First-principles data

a (021)-oriented K1 P2 S7 V1 surface (space group C2, #5) (terminated by S over S and V and, on the other side, terminated by S over S and P) was studied in r²SCAN, where its avg. surface energy γs equals 0.24 J/m2, its offset of the empty surface band minimum below the bulk CBM equals 0.42 eV and its half the trace of the mean surface stress tensor (tensile positive) equals 0.1 N/m.
Within r²SCAN, a (001)-oriented Ir2 Y1 Zr3 surface (space group Pmc21, #26) (terminated by Zr over Ir, Ir, Zr and Zr and, on the other side, terminated by Y over Zr) is found to have an avg. surface energy γs of 1.76 J/m2 and a half the trace of the mean surface stress tensor (tensile positive) of 2.7 N/m.
Within r²SCAN, a (101)-oriented Nb1 Zn1 Zr2 surface (space group P4/mmm, #123) (terminated by Nb over Zr and, on the other side, terminated by Zr over Zn) is found to have an avg. surface energy γs of 1.94 J/m2 and a half the trace of the mean surface stress tensor (tensile positive) of 0.9 N/m.
Within r²SCAN, a (102)-oriented Fe5 Mn1 surface (space group Amm2, #38) (terminated by MnFe over Fe and, on the other side, terminated by 2 Fe over Fe) is found to have an avg. surface energy γs of 2.30 J/m2 and a half the trace of the mean surface stress tensor (tensile positive) of 0.7 N/m.
Within r²SCAN, the (001) surface of GdPd2Ge2 (space group I4/mmm) (ending in Gd over Ge and, on the other side, ending in Ge over 2 Pd) is found to have an avg. surface energy γs of 1.35 J/m2 and a half the trace of the mean surface stress tensor (tensile positive) of 0.4 N/m.
Within r²SCAN+rVV10, a (1-11)-oriented In5 Sb3 Sn1 Te1 surface (space group P1, #1) (terminated by 5 In over SnSb3Te and, on the other side, terminated by SnSb3Te over 5 In) is found to have an avg. surface energy γs of 0.66 J/m2 and a half the trace of the mean surface stress tensor (tensile positive) of 0.3 N/m.
Within r²SCAN+rVV10, the (100) surface of Ag2TeSe3 (space group Cc) (ending in Ag2Te0.5Se2.5 (out of Ag2TeSe3) over Ag2TeSe3 and, on the other side, ending in Te0.5Se0.5 (out of Ag2TeSe3) over Ag2TeSe3) is found to have an avg. surface energy γs of 0.50 J/m2 and a half the trace of the mean surface stress tensor (tensile positive) of 0.6 N/m.
a (101)-oriented Ir1 Rh3 Sb4 Sr2 surface (space group P-4m2, #115) (terminated by half a layer of Sr over IrSb and, on the other side, terminated by half a layer of Sr over RhSb) was studied in r²SCAN, where its avg. surface energy γs equals 0.86 J/m2 and its half the trace of the mean surface stress tensor (tensile positive) equals 1.0 N/m.
Within r²SCAN, a (10-11)-oriented Ge9 Pd25 surface (space group P-3, #147) (terminated by 3 Pd over Pd and, on the other side, terminated by Pd over Pd and Pd) is found to have an avg. surface energy γs of 1.45 J/m2 and a half the trace of the mean surface stress tensor (tensile positive) of 1.9 N/m.
Within r²SCAN, a (11-21)-oriented Ir2 Pd1 Sn3 Y3 surface (space group P-62m, #189) (terminated by Pd over Sn and, on the other side, terminated by 2 Ir over 2 Y) is found to have an avg. surface energy γs of 1.14 J/m2 and a half the trace of the mean surface stress tensor (tensile positive) of 1.4 N/m.
a (011)-oriented Mg1 Ti3 Zn4 surface (space group Pmmm, #47) (terminated by TiZn over TiZn and TiZn and, on the other side, terminated by MgZn over TiZn) was studied in r²SCAN, where its avg. surface energy γs equals 1.72 J/m2 and its half the trace of the mean surface stress tensor (tensile positive) equals 2.0 N/m.
Within r²SCAN, a (010)-oriented Ba2 Co1 Cu2 La1 O7 surface (space group Pmmm, #47) (terminated by Ba2LaO3 over Cu2CoO4 and, on the other side, terminated by Cu2CoO4 over Ba2LaO3) is found to have an avg. surface energy γs of 0.97 J/m2 and a half the trace of the mean surface stress tensor (tensile positive) of 2.1 N/m.